First-principles data

monoclinic Sc5Co [C2/m, #12], (110) surface plane, 12.4 Å thick layer | HSE | work function φ 2.8 eV
cubic RuCoGaGe [F-43m, #216], (110) surface plane, 4.2 Å thick layer | AM05 | work function φ 4.6 eV
orthorhombic Hf2Nb2CN2 [Imm2, #44], (010) surface plane, 8.9 Å thick layer | r²SCAN | work function φ 3.2 eV
TaRhP [Pnma], (010) surface, 7.5 Å film | GGA-PBEsol | work function φ 4.7 eV
cubic Pd2AgSb [Fm-3m, #225], (110) surface plane, 4.6 Å thick layer | r2SCAN+SOC | work function φ 4.4 eV
ZrTiAs, (100) film, about 8 Å thick | MS1 | work function φ 3.6 eV
tetragonal LaPd2GeSb [P4/nmm, #129], (110) surface plane, 6.7 Å thick layer | r2SCAN+SOC | work function φ 4.0 eV
tetragonal YMnPdSi2 [I-4m2, #119], (100) surface plane, 8.0 Å thick layer | optB88-vdW | work function φ 4.1 eV
tetragonal Ti4NbGa3 [I4/mcm, #140], (101) surface plane, 4.5 Å thick layer | GGA-PBEsol | work function φ 4.0 eV
rhombohedral Mg4PdAu2 [R-3m, #166], (0001) surface plane, 14.6 Å thick layer | r²SCAN | work function φ 3.5 eV
tetragonal Sc4Zr5 [I4/mmm, #139], (101) surface plane, 8.1 Å thick layer | MGGAC | work function φ 3.3 eV
rhombohedral V2Ru3Ge2 [R3m, #160], (11-20) surface plane, 4.1 Å thick layer | HSE | work function φ 4.5 eV
orthorhombic MgRh2Si [Cmcm, #63], (001) surface plane, 7.0 Å thick layer | r²SCAN | work function φ 3.9 eV
CuBi, substitutional Ge impurity at the Bi site (Ge(Bi)) (11-fold site) in a sheet, on 1 of 16 sublattice sites | HSE | work function φ 4.0 eV
hexagonal CoIn6Bi2 [P-62m, #189], (10-10) surface plane, 13.8 Å thick layer | DFT-LDA | work function φ 4.5 eV
orthorhombic TaMoS2Se2 [Pmc2_1, #26], 2D sheet, 4-layer | rVV10 (remark: doubtful) | work function φ 5.8 eV
inverse Heusler Fe2CoGe, (110) surface plane, 8.0 Å thick layer | GGA-PBEsol | work function φ 4.8 eV
trigonal Ir2CoAl [P3m1, #156], (11-20) surface plane, 6.8 Å thick layer | DFT-LDA | work function φ 4.5 eV
Fe3Ga2, (10-11) thin film, roughly 8 angstroms thick | HSE (remark: doubtful) | work function φ 4.2 eV
TiVGe [P4/nmm], (001) surface, 21.0 Å film | r²SCAN | work function φ 3.3 eV
Y3RhNi [P21/m], (010) surface, 11.8 Å film | GGA-PBEsol | work function φ 3.2 eV
trigonal Ti6Sn2O [P-3m1, #164], (0001) surface plane, 18.9 Å thick layer | HSE | work function φ 4.3 eV
orthorhombic CuPtSb [Cmce, #64], (001) surface plane, 9.7 Å thick layer | HSE | work function φ 4.8 eV
PuAl4 [Imma], (100) surface, 8.8 Å film | DFT-LDA (remark: not the ground state) | work function φ 3.8 eV